DFT results

## TlLiNa<sub>2</sub>I<sub>4</sub> [Cmmm]
r²SCAN results
calculated band gap: 3.24 eV

## Ag2ScBO4 [I-4], +1.2% shear strain between [100] and [001]
r²SCAN results
calculated band gap: 1.29 eV

## AlCaPO [P6<sub>3</sub>mc], using the CaAlAsO cell parameters
HSE06 results
calculated band gap: 3.21 eV

## GeSi<sub>10</sub>C [P3m1]
M06-SX results
calculated band gap: 0.00 eV